crystal	space group	system	functional	remark	result
CaI2	-	Br substituting for I in a sheet, 1 in 24	r2SCAN	-	conduction band minimum below the vacuum level 2.66 eV
Nb4WSi3(101) surface	I4/mcm, No. 140	thickness t = 11.2 Å	HISS	doubtful: it includes the strain energy of another functional's geometry	surface energy 2.56 J/m2